DFT results

Formula, System, Method, Remark, Result
wurtzite GaN doped with 33.3% Y on the cation sites, "(0001) monodomain film, in-plane biaxial strain +3%, a single quasi-random Ga32Y16N48 configuration", r²SCAN, not checked against measurements, second-order elastic constant C11 210 GPa; second-order elastic constant C12 103 GPa; second-order elastic constant C13 100 GPa; second-order elastic constant C33 195 GPa; second-order elastic constant C44 77 GPa
w-AlN, "coherently strained (0001) film, +1% biaxial, one polarization domain", r²SCAN, not checked against measurements, second-order elastic constant C11 388 GPa; second-order elastic constant C12 123 GPa; second-order elastic constant C13 104 GPa; second-order elastic constant C33 355 GPa; second-order elastic constant C44 127 GPa
polar Pca2₁ Hf0.5Zr0.5O2 containing Sc on 6.25% of cation sites together with compensating O-site vacancies on 1.56% of O sites, "(111) film, 0% biaxial strain, Hf15Zr15Sc2O63 SQS cell, single domain, axis 1 = long axis, axis 3 ∥ P (fluorite reference)", r²SCAN, not checked against measurements, second-order elastic constant C11 362 GPa; second-order elastic constant C22 392 GPa; second-order elastic constant C33 395 GPa; second-order elastic constant C23 130 GPa; second-order elastic constant C13 108 GPa; second-order elastic constant C12 142 GPa
wurtzite Al0.75Sc0.25N doped with 2.08% Lu on the cation sites, "zero stress, one Al35Sc12LuN48 special quasirandom structure (SQS), single-domain", LDA, not checked against measurements, second-order elastic constant C11 321 GPa; second-order elastic constant C12 154 GPa; second-order elastic constant C13 137 GPa; second-order elastic constant C33 227 GPa; second-order elastic constant C44 101 GPa
wurtzite GaN doped with 4.17% In on the cation sites, "zero stress, one Ga46In2N48 special quasirandom structure (SQS), single-domain", LDA, not checked against measurements, second-order elastic constant C11 358 GPa; second-order elastic constant C12 137 GPa; second-order elastic constant C13 101 GPa; second-order elastic constant C33 399 GPa; second-order elastic constant C44 93 GPa
polar Pca2₁ HfO2 containing Gd on 6.25% of cation sites together with compensating O-site vacancies on 1.56% of O sites, "(001) film, +2% biaxial strain, Hf30Gd2O63 SQS cell, single domain, axis 1 = long axis, axis 3 ∥ P (fluorite reference)", LDA, not checked against measurements, second-order elastic constant C11 312 GPa; second-order elastic constant C22 372 GPa; second-order elastic constant C33 349 GPa; second-order elastic constant C23 116 GPa; second-order elastic constant C13 98 GPa; second-order elastic constant C12 107 GPa
"polar orthorhombic (Pca21) ZrO2 with Al on 6.25% of the cation sites, compensating vacancies on 1.56% of the O sites and uncompensated vacancies on 3.12% of the O sites", "stress-free, one quasi-random Zr30Al2O61 cell, single domain, axis 1 the long one and 3 along the polarization as counted from fluorite", r²SCAN, not checked against measurements, second-order elastic constant C11 327 GPa; second-order elastic constant C22 368 GPa; second-order elastic constant C33 366 GPa; second-order elastic constant C23 128 GPa; second-order elastic constant C13 105 GPa; second-order elastic constant C12 132 GPa
wurtzite GaN with 8.33% Ca and 8.33% Zr on the cation sublattice, "(0001) monodomain film, in-plane biaxial strain +2%, a single quasi-random Ga40Ca4Zr4N48 configuration", r²SCAN+rVV10, not checked against measurements, second-order elastic constant C11 272 GPa; second-order elastic constant C12 112 GPa; second-order elastic constant C13 100 GPa; second-order elastic constant C33 263 GPa; second-order elastic constant C44 84 GPa
polar orthorhombic (Pca21) Hf0.5Zr0.5O2 with Y on 6.25% of the cation sites and F on 3.12% of the anion sites, "zero stress, single Hf15Zr15Y2O62F2 SQS, single domain, axis 1 ∥ long axis, axis 3 ∥ P (fluorite reference)", LDA, not checked against measurements, second-order elastic constant C11 402 GPa; second-order elastic constant C22 395 GPa; second-order elastic constant C33 380 GPa; second-order elastic constant C23 136 GPa; second-order elastic constant C13 130 GPa; second-order elastic constant C12 166 GPa
polar orthorhombic (Pca21) HfO2 with Gd on 3.12% of the cation sites and Ta on 3.12% of the cation sites, "stress-free, one quasi-random Hf30GdTaO64 cell, single domain, axis 1 the long one and 3 along the polarization as counted from fluorite", HSE06, not checked against measurements, second-order elastic constant C11 365 GPa; second-order elastic constant C22 417 GPa; second-order elastic constant C33 406 GPa; second-order elastic constant C23 132 GPa; second-order elastic constant C13 103 GPa; second-order elastic constant C12 140 GPa
wurtzite AlN with Ca on 8.33% of the cation sites and Si on 8.33% of the cation sites, "(0001) film at +3% biaxial strain, one quasi-random Al40Ca4Si4N48 cell, single domain", r²SCAN+rVV10, not checked against measurements, second-order elastic constant C11 306 GPa; second-order elastic constant C12 97 GPa; second-order elastic constant C13 107 GPa; second-order elastic constant C33 261 GPa; second-order elastic constant C44 116 GPa
wurtzite ZnO doped with 8.33% Be on the cation sites, "(0001) monodomain film, in-plane biaxial strain +1%, a single quasi-random Zn44Be4O48 configuration", r²SCAN, not checked against measurements, second-order elastic constant C11 215 GPa; second-order elastic constant C12 122 GPa; second-order elastic constant C13 109 GPa; second-order elastic constant C33 213 GPa; second-order elastic constant C44 45 GPa
wurtzite GaN with Lu on 8.33% of the cation sites, "(0001) film at +3% biaxial strain, one quasi-random Ga44Lu4N48 cell, single domain", LDA, not checked against measurements, second-order elastic constant C11 288 GPa; second-order elastic constant C12 100 GPa; second-order elastic constant C13 98 GPa; second-order elastic constant C33 290 GPa; second-order elastic constant C44 94 GPa
wurtzite AlN doped with 33.3% La on the cation sites, "(0001) monodomain film, in-plane biaxial strain +2%, a single quasi-random Al32La16N48 configuration", LDA, not checked against measurements, second-order elastic constant C11 182 GPa; second-order elastic constant C12 103 GPa; second-order elastic constant C13 102 GPa; second-order elastic constant C33 223 GPa; second-order elastic constant C44 47 GPa
polar orthorhombic (Pca21) ZrO2 with Bi on 6.25% of the cation sites and compensating vacancies on 1.56% of the O sites, "stress-free, one quasi-random Zr30Bi2O63 cell, single domain, axis 1 the long one and 3 along the polarization as counted from fluorite", HSE06, not checked against measurements, second-order elastic constant C11 313 GPa; second-order elastic constant C22 366 GPa; second-order elastic constant C33 369 GPa; second-order elastic constant C23 123 GPa; second-order elastic constant C13 92 GPa; second-order elastic constant C12 120 GPa
wurtzite GaN with 16.7% Zn and 16.7% Ge on the cation sublattice, "zero stress, one Ga32Zn8Ge8N48 special quasirandom structure (SQS), single-domain", r²SCAN, not checked against measurements, second-order elastic constant C11 340 GPa; second-order elastic constant C12 127 GPa; second-order elastic constant C13 93 GPa; second-order elastic constant C33 376 GPa; second-order elastic constant C44 91 GPa